DFT results

Hg2NiTeO6 (space group R-3), neutral Te-on-Hg antisite, 40-atom cell, from the pure elements by BEEF-vdW (remark: not the ground state; doubtful: it includes the strain energy of another functional's geometry) → defect formation energy -0.1 eV
NbMo2RuN4 (space group P3m1) by DFT (r2SCAN) → lattice constant a 2.895 Å, lattice constant c 11.28 Å
monoclinic Bi₂Ag₃CuO₆ (space group No. 7) by DFT (PBEsol) → bulk modulus 97 GPa
Ta6Cr5Mn (space group Immm), (001) surface, 19.4 Å film by DFT (PBEsol) → density of states within about 0.2 eV of the Fermi level 0.951 states/eV per atom
cubic In₂Au (space group No. 225), Cr incorporated on the Au sublattice, 1 out of 8 by PET-OMat-S (machine-learned potential) → substitution energy 1.6 eV
tetragonal Al₃GaLa (space group No. 107), neutral vacant Al site (4-fold site), 45-atom supercell, referenced to the pure elements by PET-OMat-S (machine-learned potential) → defect formation energy 0.7 eV
tetragonal AuAgYMg (space group No. 139) by DFT-LDA → density of states within about 0.4 eV of the Fermi level 0.567 states/eV per atom
orthorhombic Bi₂CdCa₂ (space group No. 36), (100) facet, 9.5 Å thick by hybrid DFT (HSE06) → surface energy 0.7 J/m²